compound; space group; case; theory; remark; substitutional energy [eV]
zirconium disilicide (ZrSi2); C2/c, no. 15; Bi-for-Si substitution (Bi_Si) (next to 4 Si and 4 Zr), site fraction 1/20; r²SCAN+rVV10+SOC; doubtful: it includes the strain energy of another functional's geometry; 1.78
half-Heusler NbCoGe; -; Zr-for-Nb substitution (Zr_Nb), site fraction 1/8; LDA; doubtful: it includes the strain energy of another functional's geometry; 0.00
AgAuS; P2_1/m, no. 11; As-for-S substitution (As_S), site fraction 1/12; LDA; doubtful: it includes the strain energy of another functional's geometry; 1.12
Hf3Cu4Si2; P-62m, no. 189; Ni-for-Cu substitution (Ni_Cu) (12-fold site), site fraction 1/12; r2SCAN; -; -0.48
1T-platinum disulfide; P-3m1, no. 164; Ca-for-Pt substitution (Ca_Pt), site fraction 1/9; HSE06; doubtful: it includes the strain energy of another functional's geometry; 0.32
MoVS3Se; P1, no. 1; Ta-for-Mo substitution (Ta_Mo) (next to 4 S and 2 Se), site fraction 1/4; LDA; doubtful: it includes the strain energy of another functional's geometry; -0.13
VPt3; Pm-3m, no. 221; Mn-for-Pt substitution (Mn_Pt), site fraction 1/24; PET-OMat-S (machine-learned potential); -; -0.34
Sr3HfFe2O9; P-3m1, no. 164; Mn-for-Fe substitution (Mn_Fe), site fraction 1/6; HSE06; doubtful: it includes the strain energy of another functional's geometry; -1.36
BaSn2O3; Pca2_1, no. 29; N-for-O substitution (N_O) (site 2 of 3), site fraction 1/12; PBEsol; -; 4.07
YZr4Ru5; P4/mmm; Hf substituting for Y, 1 in 4; MS0; doubtful: it includes the strain energy of another functional's geometry; -0.71
Fr2BeSe2; Ibam, no. 72; Cu-for-Be substitution (Cu_Be), site fraction 1/6; HSE06; -; 1.51
HfPdIn; P31m, no. 157; Hg-for-In substitution (Hg_In), site fraction 1/9; r2SCAN; -; 0.42
K2HZnSbS4; P-1, no. 2; Sr-for-K substitution (Sr_K) (9-fold site), site fraction 1/8; PBEsol; -; -0.48
cubic boron arsenide; -; Cu-for-B substitution, 1 out of 27; LDA; doubtful: it includes the strain energy of another functional's geometry; 2.21
Sn3Ge2; C2, no. 5; In-for-Sn substitution (In_Sn) (site 1 of 6), site fraction 1/18; HSE06; -; 0.35
cobalt chromate (CoCrO4); C2/c, no. 15; Nb-for-Cr substitution (Nb_Cr), site fraction 1/6; r2SCAN; -; -1.92
A15 V3Ni; -; Bi-for-vanadium substitution (Bi_V), site fraction 1/24; PBEsol; -; 1.77
Ba2PtInO6; Fm-3m, no. 225; C-for-O substitution (C_O), site fraction 1/24; r2SCAN; -; 5.24
Sc2Pd8Te; P4/mmm; Y substituting for Sc, 1 in 6; PET-OMAD-S (machine-learned potential); -; 0.07
Ti2Mo3Si4; P21/c; Ge substituting for Si (next to 4 Mo, 1 Si and 4 Ti), 1 in 16; LDA; doubtful: it includes the strain energy of another functional's geometry; 0.55
Zn3V2O8; Cmce; H substituting for O (4-fold site), 1 in 16; PBEsol; -; 4.64
A15 niobium-germanium; -; Na-for-Ge substitution (Na_Ge), site fraction 1/8; r²SCAN+SOC; -; 4.65
TiMoGa; I4mm, no. 107; Zn-for-Ga substitution (Zn_Ga), site fraction 1/9; SG4; doubtful: it includes the strain energy of another functional's geometry; 0.97
BaMg2AuAg; I4mm; Sr substituting for Ba, 1 in 5; HSE06; -; 0.01